DFT results

crystal & case & method & remark & +3/+2 CTL referenced to the VBM of amorphous La$_2$O$_3$ [eV] \\
\hline
O-deficient site (V_O) with added F close to the a-La$_2$O$_3$/a-SiO$_2$ interface & a-La$_2$O$_3$ side of interface 1, d = 1.8 Å & HISS & one site in one model; a metastable level in HSE06; includes a wider rearrangement of the stack; involves a charge at which the stack's own anions bond to each other; an unsure charge correction; the same calculation in HSE06 missed its lab check & 2.51 \\